t-HfO2 (P42/nmc), in-plane cell vectors of the polar phase's (101) plane scaled by +1% biaxial strain, own orientation of lowest energy by r²SCAN (remark: not checked against measurements) → average ion-clamped dielectric constant ε_∞ 4.73
HfO2 with the monoclinic P21/c structure, Nd acceptors on 18.8% of the cation sublattice, O-site vacancies (4.69%) providing charge compensation, 0 GPa, Hf26Nd6O61 quasirandom supercell, single configuration by LDA (remark: not checked against measurements) → average ion-clamped dielectric constant ε_∞ 4.85
tetragonal (P42/nmc) HfO2 with Fe on 18.8% of the cation sites and compensating vacancies on 4.69% of the O sites, stress-free, one quasi-random Hf26Fe6O61 cell by PBEsol (remark: not checked against measurements; the tetragonal cell is distorted, and is tetragonal only on average; the gap is narrow, which makes responses unsure) → average ion-clamped dielectric constant ε_∞ 5.62
HfO2 with the monoclinic P21/c structure, Nd acceptors on 6.25% of the cation sublattice, O-site vacancies (1.56%) providing charge compensation, 0 GPa, Hf30Nd2O63 quasirandom supercell, single configuration by HSE06 (remark: not checked against measurements) → average ion-clamped dielectric constant ε_∞ 4.24
ZrO2, tetragonal, S.G. P42/nmc, 9.38% of cation sites occupied by Si, 0 GPa, Zr29Si3O64 quasirandom supercell, single configuration by r²SCAN+rVV10 (remark: not checked against measurements; the tetragonal cell is distorted, and is tetragonal only on average; the cell is held, and may deform if free) → average ion-clamped dielectric constant ε_∞ 4.90
tetragonal (P42/nmc) HfO2 with Te on 12.5% of the cation sites, stress-free, one quasi-random Hf28Te4O64 cell by HSE06 (remark: not checked against measurements; the tetragonal cell is distorted, and is tetragonal only on average) → average ion-clamped dielectric constant ε_∞ 4.51
ZrO2 with the monoclinic P21/c structure and 12.5% cationic substitution by Ce, 0 GPa, Zr28Ce4O64 quasirandom supercell, single configuration by r²SCAN+rVV10 (remark: not checked against measurements) → average ion-clamped dielectric constant ε_∞ 5.08
tetragonal (P42/nmc) ZrO2 co-doped with 3.12 at.% La and 3.12 at.% Ta (cation basis), 0 GPa, Zr30LaTaO64 quasirandom supercell, single configuration by PBEsol (remark: not checked against measurements) → average ion-clamped dielectric constant ε_∞ 5.58
tetragonal (P42/nmc) HfO2 co-doped with 12.5 at.% Ga and 12.5 at.% Nb (cation basis), 0 GPa, Hf24Ga4Nb4O64 quasirandom supercell, single configuration by r²SCAN+rVV10 (remark: not checked against measurements; the tetragonal cell is distorted, and is tetragonal only on average; the cell is held, and may deform if free) → average ion-clamped dielectric constant ε_∞ 4.83
P42/nmc tetragonal Hf0.5Zr0.5O2:N (3.12% of anion sites) with charge-compensating V_O (1.56% of O sites), 0 GPa, Hf16Zr16O61N2 quasirandom supercell, single configuration by r²SCAN+rVV10 (remark: not checked against measurements) → average ion-clamped dielectric constant ε_∞ 5.03
Hf0.5Zr0.5O2:Y,Ga (P21/c monoclinic), Y on 3.12% and Ga on 3.12% of cation sites, compensating vacancies on 1.56% of O sites, 0 GPa, Hf15Zr15YGaO63 quasirandom supercell, single configuration by HSE06 (remark: not checked against measurements) → average ion-clamped dielectric constant ε_∞ 4.32
tetragonal (P42/nmc) HfO2 with Sc on 6.25% of the cation sites and compensating vacancies on 1.56% of the O sites, clamped to the polar phase's (001) plane at 0% biaxial strain, in its own lowest orientation, one quasi-random Hf30Sc2O63 cell by LDA (remark: not checked against measurements; the tetragonal cell is distorted, and is tetragonal only on average) → average ion-clamped dielectric constant ε_∞ 5.11
monoclinic Hf0.5Zr0.5O2 (P21/c) alloyed with Ca and Nb at 6.25% and 12.5% of the metal sites, respectively, 0 GPa, Hf13Zr13Nb4Ca2O64 quasirandom supercell, single configuration by PBEsol (remark: not checked against measurements) → average ion-clamped dielectric constant ε_∞ 5.28
O-deficient t-Hf0.5Zr0.5O2 (P42/nmc) with 3.12% of O sites vacant and uncompensated, 0 GPa, Hf16Zr16O62 quasirandom supercell, single configuration by PBEsol (remark: not checked against measurements) → average ion-clamped dielectric constant ε_∞ 5.90
tetragonal (P42/nmc) ZrO2 co-doped with 3.12 at.% Sc and 3.12 at.% Ta (cation basis), 0 GPa, Zr30ScTaO64 quasirandom supercell, single configuration by PBEsol (remark: not checked against measurements) → average ion-clamped dielectric constant ε_∞ 5.59
tetragonal P42/nmc HfO2 supercell with substitutional Si clustered on adjacent positions making up 12.5% of the cation sublattice, relaxed lattice, Hf28Si4O64 simulation cell by LDA (remark: not checked against measurements; the tetragonal cell is distorted, and is tetragonal only on average) → average ion-clamped dielectric constant ε_∞ 4.97
HfO2:Al,Ce (P21/c monoclinic), Al on 6.25% and Ce on 3.12% of cation sites, compensating vacancies on 1.56% of O sites, 0 GPa, Hf29Al2CeO63 quasirandom supercell, single configuration by PBEsol (remark: not checked against measurements) → average ion-clamped dielectric constant ε_∞ 4.96
Zn-doped tetragonal (P42/nmc) Hf0.5Zr0.5O2 with Zn on 3.12% of cation sites and compensating vacancies on 1.56% of O sites, Zr16Hf15ZnO63 SQS supercell, one configuration, matched to the polar phase's (001) plane at +2% biaxial strain, own lowest-energy orientation by r²SCAN+rVV10 (remark: not checked against measurements; the tetragonal cell is distorted, and is tetragonal only on average) → average ion-clamped dielectric constant ε_∞ 4.82
polar orthorhombic (Pca21) HfO2 with Co on 9.38% of the cation sites and compensating vacancies on 4.69% of the O sites, 0 GPa, Hf29Co3O61 quasirandom supercell, single configuration by r²SCAN+rVV10 (remark: not checked against measurements) → average ion-clamped dielectric constant ε_∞ 4.71
tetragonal (P42/nmc) ZrO2 doped with Sn on 6.25% of the cation sites, plus uncompensated vacancies on 1.56% of the O sites, 0 GPa, Zr30Sn2O63 quasirandom supercell, single configuration by r²SCAN+rVV10 (remark: not checked against measurements) → average ion-clamped dielectric constant ε_∞ 5.15
Y-doped tetragonal (P42/nmc) HfO2 with Y on 6.25% of cation sites and compensating vacancies on 1.56% of O sites, Hf30Y2O63 SQS supercell, one configuration, matched to the polar phase's (001) plane at +2% biaxial strain, own lowest-energy orientation by r²SCAN (remark: not checked against measurements; the tetragonal cell is distorted, and is tetragonal only on average) → average ion-clamped dielectric constant ε_∞ 4.50
Hf0.5Zr0.5O2 in the polar orthorhombic Pca2_1 structure with La replacing 12.5% and Si replacing 6.25% of the cations, charge-balanced by vacancies on 3.12% of the O sites, 0 GPa, Hf13Zr13La4Si2O62 quasirandom supercell, single configuration by r²SCAN+rVV10 (remark: not checked against measurements) → average ion-clamped dielectric constant ε_∞ 4.64
cation-anion co-doped m-Hf0.5Zr0.5O2 (P21/c), Gd on 3.12% of cation sites, F on 1.56% of anion sites, 0 GPa, Zr16Hf15GdO63F quasirandom supercell, single configuration by PBEsol (remark: not checked against measurements) → average ion-clamped dielectric constant ε_∞ 5.08
ZrO2 with the monoclinic P21/c structure, Li acceptors on 6.25% of the cation sublattice, O-site vacancies (4.69%) providing charge compensation, 0 GPa, Zr30Li2O61 quasirandom supercell, single configuration by PBEsol (remark: not checked against measurements) → average ion-clamped dielectric constant ε_∞ 5.07